Calculated properties

SrIn2Bi [P4/mmm, #123]
functional: DFT-r2SCAN
volume: 30.2 Å³/atom

NdRu2O5 [Pnma, #62]
functional: DFT-r2SCAN
volume: 11.4 Å³/atom

Rb3LiMn2InF11 [P4/nmm, #129]
functional: r2SCAN+U
volume: 14.4 Å³/atom

BaWO3 [Pm-3m]
functional: DFT-r2SCAN
volume: 13.3 Å³/atom

AcBN2 [P-1, #2]
functional: r2SCAN+rVV10
volume: 13.8 Å³/atom

CoPdGa2 [Fm-3m, #225]
functional: DFT-r2SCAN
volume: 13.5 Å³/atom

Si4CN4 [Pna2_1, #33], no spin
functional: DFT-r2SCAN
volume: 10.6 Å³/atom

Mn3Fe [P4/mmm, #123]
functional: DFT-r2SCAN
volume: 13.1 Å³/atom

TiMo4Ga2 [Pmmm, #47]
functional: DFT-r2SCAN
volume: 15.2 Å³/atom

Ca3Y2Sb4 [Pc, #7]
functional: DFT-r2SCAN
volume: 30.1 Å³/atom

Na2Bi3Sc2TiOs3O18 [P3, #143]
functional: DFT-HSE06
volume: 12.6 Å³/atom

Mg4HfPd15 [P4/mmm, #123]
functional: DFT-r2SCAN
volume: 15.3 Å³/atom

CrAgIn8 [Pm-3m, #221]
functional: DFT-r2SCAN
volume: 26.3 Å³/atom

Rb12GaGe4VS18 [Cm, #8]
functional: r2SCAN+rVV10
volume: 30.0 Å³/atom

germanium diselenide [P-3m1, #164], no spin
functional: r2SCAN+rVV10
volume: 23.0 Å³/atom

B6Sb [R-3m, #166]
functional: r2SCAN+rVV10
volume: 10.3 Å³/atom